Calculated properties

Calculations on Al on Hf's site next to Al on Hf's site in HfO2 (Pca21) with r²SCAN (remark: the host may rearrange around Al_Hf–Al_Hf(0)) yield an Eb for Al_Hf⁰ + Al_Hf⁰ → (Al_Hf–Al_Hf)⁰ (positive if bound) of 1.00 eV. Calculations on the beryllium-calcium pair (Be_Ga–Ca_Ga) in β-Ga2O3 (C2/m) with HSE06 (remark: the host may rearrange around Be_Ga–Ca_Ga(+1)) yield an Eb for Be_Ga⁺ + Ca_Ga⁰ → (Be_Ga–Ca_Ga)⁺ (positive if bound) of 1.20 eV. With HSE06, we obtain for O on C's site next to a vacancy of Si in 3C-SiC (F-43m) (remark: v_Si can rearrange into a lower defect) an Eb for O_C²⁺ + V_Si⁻ → (O_C–V_Si)⁺ (positive if bound) of 3.54 eV, an Eb for O_C⁺ + V_Si⁻ → (O_C–V_Si)⁰ (positive if bound) of 4.27 eV and an Eb for O_C⁰ + V_Si⁻ → (O_C–V_Si)⁻ (positive if bound) of 4.31 eV. Calculations on the strontium-titanium pair (Sr_Hf–Ti_Hf) in monoclinic ordered Hf0.5Zr0.5O2 (Pc) (long-range-ordered alloy) with PBE0 yield an Eb for Sr_Hf²⁻ + Ti_Hf⁰ → (Sr_Hf–Ti_Hf)²⁻ (positive if bound) of 0.34 eV, an Eb for Sr_Hf²⁻ + Ti_Hf⁻ → (Sr_Hf–Ti_Hf)³⁻ (positive if bound) of -0.19 eV and an Eb for Sr_Hf²⁻ + Ti_Hf²⁻ → (Sr_Hf–Ti_Hf)⁴⁻ (positive if bound) of -0.44 eV. Calculations on the gallium-strontium pair (Ga_Zr–Sr_Zr) in m-ZrO2 with r²SCAN yield an Eb for Ga_Zr⁻ + Sr_Zr²⁻ → (Ga_Zr–Sr_Zr)³⁻ (positive if bound) of 0.15 eV. Calculations on the gallium-carbon pair (Ga_Si–C_i) in diamond cubic Si with HSE06 yield an Eb for Fermi level in the middle of the gap (positive if bound) of 0.59 eV, an Eb for Fermi level at the conduction band minimum (positive if bound) of 0.26 eV and an Eb for neutral defects (positive if bound) of 1.16 eV. With r²SCAN, we obtain for the zirconium-potassium pair (Zr_Si–K_i) in α-quartz SiO2 (remark: the host may rearrange around Zr_Si–K_i(-1); Zr_Si–K_i(-1) may not be converged; the host may rearrange around K_i(-1)) an Eb for Zr_Si⁰ + K_i⁻ → (Zr_Si–K_i)⁻ (positive if bound) of 0.45 eV. With HSE06, we obtain for F on N's site next to Mn on Ga's site in wurtzite GaN (P63mc) an Eb for F_N²⁺ + Mn_Ga⁰ → (F_N–Mn_Ga)²⁺ (positive if bound) of 0.55 eV, an Eb for F_N²⁺ + Mn_Ga⁻ → (F_N–Mn_Ga)⁺ (positive if bound) of 1.45 eV and an Eb for F_N⁰ + Mn_Ga⁻ → (F_N–Mn_Ga)⁻ (positive if bound) of 0.69 eV. Calculations on Li on Zn's site next to N on O's site in InGaZnO4 (P2/m) (an ordered alloy) with r²SCAN (remark: N_O(+4) may not be converged) yield an Eb for Li_Zn⁻ + N_O⁴⁺ → (Li_Zn–N_O)³⁺ (positive if bound) of 1.03 eV. With HSE06, we obtain for the vacancy-hydrogen pair (V_Al–H_i) in sapphire (Al2O3) (remark: the host may rearrange around v_Al–H_i(-4); v_Al–H_i(-4) may not be converged; v_Al can rearrange into a lower defect) an Eb for V_Al³⁻ + H_i⁻ → (V_Al–H_i)⁴⁻ (positive if bound) of -0.74 eV. With HSE06, we obtain for the rhenium-vacancy pair (Re_W–V_W) in 2H-WSe2 (remark: the donor level of Re_W is probably too deep) an Eb for Re_W⁺ + V_W⁻ → (Re_W–V_W)⁰ (positive if bound) of 0.60 eV, an Eb for Re_W⁺ + V_W²⁻ → (Re_W–V_W)⁻ (positive if bound) of 1.03 eV and an Eb for Re_W⁰ + V_W²⁻ → (Re_W–V_W)²⁻ (positive if bound) of 1.13 eV. Calculations on the niobium-vacancy pair (Nb_Ti–V_Ti) in rutile TiO2 (P42/mnm) with r²SCAN (remark: sensitive to the host's soft mode; the host may rearrange around Nb_Ti–v_Ti(+1); the host may rearrange around v_Ti(0)) yield an Eb for Nb_Ti⁺ + V_Ti⁰ → (Nb_Ti–V_Ti)⁺ (positive if bound) of 0.20 eV. Calculations on the carbon-phosphorus pair (C_N–P_Si) in beta-Si3N4 with HSE06 (remark: some electrons of C_N–P_Si(-4) may be the host's own; C_N–P_Si(-4) may not be converged; some electrons of P_Si(-3) may be the host's own) yield an Eb for C_N⁻ + P_Si³⁻ → (C_N–P_Si)⁴⁻ (positive if bound) of -1.22 eV. With PBE0, we obtain for the vacancy-hydrogen pair (V_Ge–H_i) in hexagonal GeO2 (remark: v_Ge–H_i(-3) may not be converged; v_Ge–H_i can rearrange into a lower defect; v_Ge(-4) may not be converged; v_Ge can rearrange into a lower defect) an Eb for V_Ge⁴⁻ + H_i⁺ → (V_Ge–H_i)³⁻ (positive if bound) of 4.11 eV.